Simulation summary

With optB88-vdW, we obtain for a neutral zinc self-interstitial (Znᵢ) in ZnSiAsSb (space group R3m) (28-atom cell, from the pure elements) (remark: doubtful: it includes the strain energy of another functional's geometry) a formation energy of 1.86 eV.
Calculations on ScAlSe₃ (space group P3m1) with GGA-PBEsol yield a computed widest gap near the Fermi level of 1.173 eV and a computed gap between filled and empty levels of 1.173 eV.
With r²SCAN, we obtain for MgHg₃Zn₄S₈ (space group R3m) a hole mass (harmonic mean over directions) of 0.363 m_e and an energy of mixing from HgZnS2 and MgZnS2 in the R3m structure of 0.198 meV/atom.
Calculations on the (0001) surface plane of low quartz (SiO₂) (9.2 Å film) with optB88-vdW (remark: doubtful: it includes the strain energy of another functional's geometry) yield a surface energy of 2.40 J/m². In the lab, SiO2 (quartz, P3121) shows a mean surface energy of 0.78 J/m² (powder).
With PBE+D3(BJ), we obtain for a 2D sheet of VSnSe₄ (space group C2/m) (1 layer) a magnetic moment of 0.14 μB per atom.
With GGA-PBEsol, we obtain for Na₂CoAlO₄ (space group C2/m) (remark: doubtful) a static dielectric constant of 9.1.
With HSE06@PBE, we obtain for BaAg₂S₂ (space group P3̄m1) a computed smallest direct gap of 1.898 eV.
With GGA-PBEsol, we obtain for Ga₃Al₂As₄Sb (space group R3m) a shear modulus (Hill average) of 31.53 GPa, a Young's modulus (Hill average) of 81.40 GPa, an elastic constant C11 of 107.5 GPa, an elastic constant C12 of 51.68 GPa, an elastic constant C13 of 33.35 GPa and an elastic constant C33 of 132.3 GPa.